formula	space group	system	functional	electron effective mass [m_e]
MgK2SnS4	P-42m, no. 111	constrained to the MgAg2SnS4 lattice	LDA	0.32